Within r2SCAN, Nb2Be2Al in Fdd2 is found to have a total magnetic moment per atom of 0.00 μB/atom. Within r2SCAN+rVV10, ScRhSi in Pnma, no. 62 is found to have a mass per unit volume of 6.17 g/cm3, a ΔE vs. competing phases of -77 meV per atom, an E_coh per atom of 6.13 eV per atom and a D(E_F) of 0.34 per eV per atom. Experiment gives B2O3 (amorphous) an optical gap of 7.2 eV. β-B2O3 in Cmc21, no. 36 was studied in HSE06, where its computed band gap equals 10.64 eV. Within r2SCAN, CaIrH3 in Pm-3m, no. 221 is found to have a phonon-limited resistivity at room temperature along the most conductive direction (r2SCAN) of 2.25 μΩ-cm, a ratio of the largest to the smallest principal resistivity calculated with r2SCAN of 1, a Ziman resistivity ρ_e-ph at T = 77 K of 0.25 μΩ-cm, a r2SCAN phonon-limited TCR at room temperature of 0.64 % per K, a r2SCAN Drude scattering time τ at room temperature of 43.2 fs and an intraband plasma energy at the r2SCAN level of 7.10 eV.